First-principles data

- amorphous In-Ga-Zn oxide (In:Ga:Zn = 2:1:2), Zn atom (neighbours O at 1.84, 1.93, 1.97 and 2.12 Å; nearest metal In at 2.85 Å; 3.42 Å from the defect) at interstitial H (charge +1; as a hydroxyl; nearest metals In at 2.5 Å, In at 2.7 Å, In at 2.8 Å, Zn at 2.8 Å and In at 2.9 Å): LAK ΔSCF on r2SCAN geometries (remark: not checked against measurements; a learned potential made the glass; includes a lasting rearrangement of the glass; without the cell's charged background, about 0.2 eV higher per unit of positive charge) Zn 2p XPS binding energy shift vs. the mean over Zn atoms in the defect-free film -0.46 eV
- zincite (ZnO), substitutional Au on the Zn site (Au_{Zn}), charge -1, atom: Zn with 4 O at 1.90 to 2.02 Å, 3.9 Å from the defect: HSE06 ΔSCF on r2SCAN geometries (remark: such values missed their lab check, which had only other elements) Zn 2p binding energy shift with respect to the pristine bulk -0.65 eV
- a-InGaZnO (In:Ga:Zn = 2:1:1), Zn atom (neighbours O at 1.86, 1.91, 1.98 and 2.11 Å; nearest metal Zn at 2.72 Å), non-defective cell, melt-quench realization 3: r2SCAN ΔSCF (remark: not checked against measurements; a learned potential made the glass) Zn 2p XPS binding energy shift vs. the mean over Zn atoms in the defect-free film 0.02 eV
- a-InGaZnO (In:Ga:Zn = 1:1:2), Zn atom (with a share of the trapped electrons; neighbours O at 1.94 and 2.01 Å; nearest metal Zn at 2.50 Å; 3.21 Å from the defect) at an O vacancy holding one H (charge -1; as H on metal; the missing O was bonded to 1 Ga and 2 Zn; nearest metals Ga at 1.8 Å, Zn at 2.0 Å, Zn at 2.6 Å, Zn at 3.2 Å and Zn at 3.7 Å): r2SCAN ΔSCF (remark: not checked against measurements; a learned potential made the glass; it may ionize in a larger cell; metals trap two of the electrons, and in HSE06 such forms are almost never as stable as charge +1; includes a lasting rearrangement of the glass; without the cell's charged background, about 0.2 eV higher per unit of positive charge) Zn 2p XPS binding energy shift vs. the mean over Zn atoms in the defect-free film -0.04 eV
- glassy InGaZnO4, Zn atom (neighbours O at 1.90, 2.11, 2.12, 2.14 and 2.18 Å; nearest metal Ga at 2.82 Å), non-defective cell, melt-quench realization 2: LAK ΔSCF on r2SCAN geometries (remark: not checked against measurements; a learned potential made the glass) Zn 2p XPS binding energy shift vs. the mean over Zn atoms in the defect-free film 0.03 eV
- a-InGaZnO (In:Ga:Zn = 3:1:2), Zn atom (neighbours O at 2.05, 2.11, 2.18, 2.23 and 2.26 Å; H at 1.80 Å; nearest metal Zn at 2.86 Å; 1.77 Å from the defect) at an O vacancy holding one H (charge +1; as H on metal; the missing O was bonded to 2 In and 2 Zn; nearest metals Zn at 1.8 Å, In at 2.1 Å, In at 2.5 Å, Zn at 2.6 Å and In at 3.1 Å): r2SCAN ΔSCF (remark: not checked against measurements; a learned potential made the glass; without the cell's charged background, about 0.2 eV higher per unit of positive charge) Zn 2p XPS binding energy shift vs. the mean over Zn atoms in the defect-free film 0.30 eV
- a-InGaZnO (In:Ga:Zn = 1:3:2), Zn atom (with a share of the trapped electrons; neighbours O at 1.95, 2.08 and 2.08 Å; nearest metal Ga at 2.38 Å; 2.48 Å from the defect) at interstitial H (charge -1; as a hydroxyl; nearest metals Zn at 2.4 Å, Zn at 2.5 Å, Ga at 2.5 Å, Zn at 2.8 Å and In at 3.1 Å): r2SCAN ΔSCF (remark: not checked against measurements; a learned potential made the glass; metals trap two of the electrons, and in HSE06 such forms are almost never as stable as charge +1; includes a lasting rearrangement of the glass; without the cell's charged background, about 0.2 eV higher per unit of positive charge) Zn 2p XPS binding energy shift vs. the mean over Zn atoms in the defect-free film 0.16 eV
- amorphous Al2O3 on an amorphous InGaZn4O7 substrate, Zn atom (bonded to 4 O at 1.90 to 2.16 Å and 1 Zn at 2.69 Å; 4.4 Å from the defect's centre; 4.4 Å into the amorphous InGaZn4O7 from the interface) at C on O's site with added H (charge +4; spin moment 1 μB; 1.6 Å into the amorphous InGaZn4O7 from the interface) in a stack: PBEsol ΔSCF on HSE06 geometries (remark: atoms' shifts narrowly missed their lab check; one small model of the interface; the mean of any spin-split line; includes a wider rearrangement of the stack; a lower structure may be missing) Zn 2p CLS vs. mean BE inside defect-free a-InGaZn4O7 0.89 eV
- amorphous SiO2 on an amorphous InGaZnO4 substrate, Zn atom (bonded to 4 O at 1.97 to 2.05 Å; 6.0 Å into the amorphous InGaZnO4 from the interface) in a stack: PBEsol ΔSCF on HSE06 geometries (remark: atoms' shifts narrowly missed their lab check; one small model of the interface) zinc 2p binding energy minus its average over the interior of the amorphous InGaZnO4 layer -0.18 eV, ΔE_B(Zn 2p, initial state) relative to the amorphous InGaZnO4 interior mean -0.18 eV, core-hole screening contribution to the Zn 2p shift with respect to the average line in the interior of the amorphous InGaZnO4 0.00 eV
- Ga-Zn-O in the amorphous phase (Ga:Zn at. ratio 1:1), Zn atom (with a share of the trapped electrons; neighbours O at 2.02, 2.03 and 2.47 Å; nearest metal Zn at 2.41 Å; 2.78 Å from the defect) at interstitial H (charge -1; as a hydroxyl; nearest metals Ga at 2.5 Å, Ga at 2.5 Å, Zn at 2.5 Å, Zn at 2.6 Å and Zn at 2.8 Å): HSE06 ΔSCF on r2SCAN geometries (remark: not checked against measurements; a learned potential made the glass; metals trap two of the electrons, and in HSE06 such forms are almost never as stable as charge +1; without the cell's charged background, about 0.2 eV higher per unit of positive charge) Zn 2p XPS binding energy shift vs. the mean over Zn atoms in the defect-free film -0.24 eV
- In-Zn-O in the amorphous phase (In:Zn at. ratio 1:5), Zn atom (neighbours O at 1.89, 1.95 and 2.01 Å; H at 1.71 Å; nearest metal Zn at 2.75 Å; 1.71 Å from the defect) at an O vacancy holding two H (charge 0; as two H on metals; the missing O was bonded to 1 In and 3 Zn; nearest metals Zn at 2.0 Å, Zn at 2.1 Å, In at 2.4 Å, Zn at 2.6 Å and Zn at 2.6 Å): HSE06 ΔSCF on r2SCAN geometries (remark: not checked against measurements; a learned potential made the glass) Zn 2p XPS binding energy shift vs. the mean over Zn atoms in the defect-free film 0.14 eV
- a-InGaZnO (In:Ga:Zn = 2:2:1), Zn atom (neighbours O at 1.94, 2.01, 2.06 and 2.13 Å; H at 1.91 Å; nearest metal Zn at 2.99 Å; 1.91 Å from the defect) at interstitial H (charge -1; as H on metal; nearest metals Zn at 1.9 Å, In at 1.9 Å, In at 2.1 Å, In at 3.2 Å and In at 3.3 Å): HSE06 ΔSCF on r2SCAN geometries (remark: not checked against measurements; a learned potential made the glass; usually not the lowest form at this charge; without the cell's charged background, about 0.2 eV higher per unit of positive charge) Zn 2p XPS binding energy shift vs. the mean over Zn atoms in the defect-free film -0.43 eV
- a-InGaZnO (In:Ga:Zn = 1:3:6), Zn atom (neighbours O at 1.96, 1.98, 2.01 and 2.05 Å; nearest metal Zn at 3.05 Å; 2.05 Å from the defect) at an O vacancy (charge +2; the missing O was bonded to 1 Ga and 3 Zn; nearest metals Zn at 2.1 Å, Zn at 2.4 Å, Ga at 2.5 Å, Ga at 2.9 Å and Zn at 3.2 Å): HSE06 ΔSCF on r2SCAN geometries (remark: not checked against measurements; a learned potential made the glass; the structure isn't a minimum in HSE06; includes a lasting rearrangement of the glass; without the cell's charged background, about 0.2 eV higher per unit of positive charge) Zn 2p XPS binding energy shift vs. the mean over Zn atoms in the defect-free film 0.13 eV
- In-Zn-O in the amorphous phase (In:Zn at. ratio 1:3), Zn atom (neighbours O at 1.96, 2.01 and 2.03 Å; H at 1.67 Å; nearest metal Zn at 2.83 Å; 1.67 Å from the defect) at an O vacancy holding one H (charge +1; as H on metal; the missing O was bonded to 1 In and 3 Zn; nearest metals Zn at 1.9 Å, Zn at 1.9 Å, Zn at 2.5 Å, In at 2.7 Å and In at 3.3 Å): HSE06 ΔSCF on r2SCAN geometries (remark: not checked against measurements; a learned potential made the glass; the structure isn't a minimum in HSE06; without the cell's charged background, about 0.2 eV higher per unit of positive charge) Zn 2p XPS binding energy shift vs. the mean over Zn atoms in the defect-free film 0.45 eV
- amorphous Al2O3 on an amorphous InGa3Zn2O8 substrate, Zn atom (bonded to 5 O at 1.90 to 2.12 Å; 3.6 Å into the amorphous InGa3Zn2O8 from the interface) in a stack: PBEsol ΔSCF on HSE06 geometries (remark: atoms' shifts narrowly missed their lab check; one small model of the interface) zinc 2p binding energy minus its average over the interior of the amorphous InGa3Zn2O8 layer 0.06 eV, ΔE_B(Zn 2p, initial state) relative to the amorphous InGa3Zn2O8 interior mean 0.05 eV, core-hole screening contribution to the Zn 2p shift with respect to the average line in the interior of the amorphous InGa3Zn2O8 0.01 eV
- amorphous Ga-Zn oxide (Ga:Zn = 1:2), metal with a share of the trapped electrons at an O vacancy holding one H (charge -1; with two electrons trapped on metals): HSE06 ΔSCF on r2SCAN geometries (remark: not checked against measurements; a learned potential made the glass; without the cell's charged background, about 0.2 eV higher per unit of positive charge; some sites may ionize in a larger cell; some sites include a lasting rearrangement of the glass; most sites are probably less stable than at charge +1) average Zn 2p binding energy shift for 6 sites occupied by Zn, with respect to the Zn average in the defect-free film -0.17 eV, lowest shift in Zn 2p core-electron binding energy (ΔCEBE) among 6 zinc sites, measured from the zinc mean in the defect-free film -0.71 eV, maximum ΔE_B(Zn 2p) over 6 Zn-occupied sites, referenced to the mean for Zn in the defect-free film 0.46 eV
- a-InGaZnO (In:Ga:Zn = 1:1:4), Zn atom (neighbours O at 2.07, 2.10, 2.13 and 2.27 Å; H at 1.67 Å; nearest metal In at 2.80 Å; 1.67 Å from the defect) at an O vacancy holding one H (charge -1; as H on metal; the missing O was bonded to 1 In and 3 Zn; nearest metals Ga at 1.5 Å, In at 1.8 Å, Zn at 2.5 Å, Zn at 2.6 Å and Zn at 3.3 Å): r2SCAN ΔSCF (remark: not checked against measurements; a learned potential made the glass; metals trap two of the electrons, and in HSE06 such forms are almost never as stable as charge +1; without the cell's charged background, about 0.2 eV higher per unit of positive charge) Zn 2p XPS binding energy shift vs. the mean over Zn atoms in the defect-free film 0.35 eV
- amorphous In-Zn oxide (In:Zn = 1:2), random atom, defect-free: LAK ΔSCF on r2SCAN geometries (remark: not checked against measurements; a learned potential made the glass) minimum ΔE_B(Zn 2p) over 4 sites, referenced to the mean for Zn in the defect-free film -0.10 eV, Zn 2p BE shift vs. the defect-free film's Zn mean (highest of 4 sites) 0.64 eV, intersite spread in the chemical shift of the Zn 2p photoelectron binding energy (1σ, 4 sites) 0.33 eV
- a-InGaZnO (In:Ga:Zn = 3:2:1), Zn atom (neighbours O at 1.94, 2.02, 2.02 and 2.03 Å; nearest metal In at 3.08 Å), non-defective cell, melt-quench realization 1: HSE06 ΔSCF on r2SCAN geometries (remark: not checked against measurements; a learned potential made the glass) Zn 2p XPS binding energy shift vs. the mean over Zn atoms in the defect-free film 0.06 eV
- a-InGaZnO (In:Ga:Zn = 5:1:3), Zn atom (neighbours O at 1.93, 1.97, 2.01 and 2.02 Å; nearest metal In at 3.05 Å; 2.17 Å from the defect) at interstitial H (charge +1; as a hydroxyl; nearest metals Zn at 2.2 Å, Ga at 2.5 Å, In at 2.7 Å, In at 2.7 Å and In at 2.7 Å): r2SCAN ΔSCF (remark: not checked against measurements; a learned potential made the glass; the structure isn't a minimum in HSE06; without the cell's charged background, about 0.2 eV higher per unit of positive charge) Zn 2p XPS binding energy shift vs. the mean over Zn atoms in the defect-free film 0.29 eV
- a-InGaZnO (In:Ga:Zn = 2:1:3), Zn atom (neighbours O at 1.93, 2.09 and 2.12 Å; H at 1.62 Å; nearest metal Zn at 2.94 Å; 1.62 Å from the defect) at an O vacancy holding two H (charge 0; as two H on metals; the missing O was bonded to 1 In, 1 Ga and 2 Zn; nearest metals Ga at 1.9 Å, Zn at 2.1 Å, Zn at 2.1 Å, In at 2.4 Å and Zn at 3.3 Å): HSE06 ΔSCF on r2SCAN geometries (remark: not checked against measurements; a learned potential made the glass) Zn 2p XPS binding energy shift vs. the mean over Zn atoms in the defect-free film 0.65 eV